Calculated properties

HSE06 on r2SCAN+rVV10 geometries predicts that w-GaN:In with In at 41.7% of cation sites (stress-free, one quasi-random Ga28In20N48 cell, lowest unconstrained path found for polarization reversal in 48 formula units) has a computed energy gap (at the transition state) of 1.86 eV.

r2SCAN+rVV10 predicts that benzene adsorbed on bare anatase TiO2(101) (coverage 0.86 per nm², intact) has a minimum C-Ti distance between adsorbate C and surface Ti of 3.03 Å.

ωB97M(2)//PBE0-D3(BJ) predicts that the gas-phase reaction InH2Br → InH + HBr (remark: not checked against measurements) has an enthalpy of activation at 298 K (one step) of 189.0 kJ/mol.

r2SCAN meta-GGA gives interstitial H next to interstitial H in monoclinic ZrO2 (P21/c) (charge 0, C1 symmetry, local vibrational mode: the 4th highest of 4, mainly a rattling of the whole H2 molecule) a fractional contribution to the mode's kinetic energy from the defect's other hydrogen atom of 0.57 and a KE(H)/KE(mode) for one of the defect's two H atoms of 0.37.

binary-encounter-Bethe (BEB) theory on Hartree-Fock orbitals with an ωB97M-V threshold predicts that gaseous W(NH3) (name: amminetungsten) (remark: not checked against measurements; Hartree-Fock's electronic state may differ from DFT's) has a total electron ionization cross section at 50 eV of 10.5 Å², a total electron ionization cross section at 70 eV of 10.3 Å², a total electron ionization cross section at 100 eV of 9.59 Å², a total electron ionization cross section at 200 eV of 7.25 Å², a total electron ionization cross section at 500 eV of 4.14 Å² and a total electron ionization cross section at 1000 eV of 2.49 Å².

optB88-vdW//rev-vdW-DF2 gives F atom transfer from adsorbed SiFN(CH₃)₂ to the Si-terminated NbSi₂(101̄2) surface, leaving SiN(CH₃)₂* (remark: not checked against measurements) an energy change of the surface reaction, each species adsorbed on its own of 0.10 eV.

r2SCAN+rVV10//rev-vdW-DF2 predicts that SiCl₂* on Si-terminated t-MoSi₂(112) (remark: the same calculation in rev-vdW-DF2 missed its lab check on binding energies) has a harmonic free energy of adsorption at 10 Pa and 200 °C of -1.18 eV, a harmonic free energy of adsorption at 10 Pa and 300 °C of -0.92 eV and a harmonic free energy of adsorption at 10 Pa and 400 °C of -0.66 eV.

r2SCAN meta-GGA predicts that a nitrogen-on-silicon antisite (N_Si) in β-Si₃N₄ (charge -1, atom: N with 2 Si at 1.62 to 1.63 Å, 1.8 Å from the defect) has a ground-state Bader charge of N of -2.18 e and a change in N Bader charge relative to the perfect crystal of 0.13 e.

ωB97X-D3(BJ) gives gaseous HfEtCl2 (name: dichloro(ethyl)hafnium) a charge on the Hf atom from Hirshfeld population analysis (HPA) of 0.61 e, an ethyl group Hirshfeld charge q(Et) of -0.17 e, a Hirshfeld charge per Cl atom of -0.22 e, a Hirshfeld spin population ρ_spin(Hf) of 0.93, a Hirshfeld ρ_spin(C₂H₅) of 0.04 and an integrated spin density on each Cl atom (Hirshfeld partitioning) of 0.02.

r2SCAN on HSE06 geometries gives a pair made of an arsenic substitutional and a zinc substitutional (As_Si–Zn_Si) in diamond cubic Si (Fd3̄m, cubic) (charge 0, spin 1/2, about Cs symmetry, nucleus: Si with 4 Si at 2.35 to 2.36 Å, 3.81 Å from the atom with the most spin, mean of 2 alike, the higher in isotropic coupling's size of 2 such) (remark: the isotropic part lacks core polarization) an isotropic part of the ²⁹Si hyperfine tensor of -7.93 MHz and an A_dip(²⁹Si) (A∥ = A_iso + 2A_dip) of -2.67 MHz.

r2SCAN on HSE06 geometries predicts that a pair made of substitutional germanium on the gallium site and a gallium vacancy defect (Ge_Ga–v_Ga) in wurtzite GaN (P6₃mc, hexagonal) (charge 0, spin 1, about C1 symmetry) has a net spin magnetization summed over all Ga sites of -0.04 electrons, a net spin magnetization summed over all Ge sites of 0.00 electrons and a net spin magnetization summed over all N sites of 2.04 electrons.

harmonic transition-state theory on r2SCAN+rVV10//rev-vdW-DF2 gives the reaction Si₃H₈* + F* → SiH₃SiH₂SiH₂* + HF* on Ru/Si-terminated CsCl-type RuSi(110) (remark: the same calculation in rev-vdW-DF2 missed its lab check on barriers; an adsorbate has partly split; a lower minimum lies just before the saddle) a base-10 logarithm of the per-site forward rate constant in s⁻¹ at 200 °C and unit coverages of -2.5, a base-10 logarithm of the per-site forward rate constant in s⁻¹ at 300 °C and unit coverages of 0.2 and a base-10 logarithm of the per-site forward rate constant in s⁻¹ at 400 °C and unit coverages of 2.1.

LAK on r2SCAN geometries predicts that an O atom (bonded to 1 In, 1 Ga and 2 Zn at 1.92 to 2.14 Å) in low-density amorphous InGaZnO₄ (4.75 g/cm³) (defect-free, quenched sample 7) (remark: such values missed their lab check; a learned potential made the glass) has a ¹⁷O NMR quadrupolar coupling parameter C_Q of -2.16 MHz.

HISS predicts that non-crystalline In-Ga-Zn oxide with In, Ga and Zn in a 1:3:6 molar ratio (remark: a learned potential made the glass; larger cells give narrower gaps) has a computed gap with band-tail states included of 3.53 eV.

ωB97M-V//ωB97X-D3(BJ) predicts that gaseous VEtCl3 (name: trichloro(ethyl)vanadium) has a contribution of vanadium 3d atomic orbitals to the molecular orbital holding the excess electron in the relaxed anion of 80 %, a contribution of chlorine 3p atomic orbitals to the molecular orbital holding the excess electron in the relaxed anion of 16 % and a √⟨r²⟩ of the excess-electron orbital at the anion's equilibrium structure of 1.3 Å.

r2SCAN+rVV10 gives the removal of one surface atom as GeI(g) on Si₀.₅Ge₀.₅(100)-(2×1) surface with one H on each dimer atom, after I has replaced 3.3 H per nm² (1.23 nm² cell) (remark: not checked against measurements; an upper bound; one random arrangement of the alloy) a lowest removal energy found among the sites, with any ligands supplied by the surface of 5.37 eV.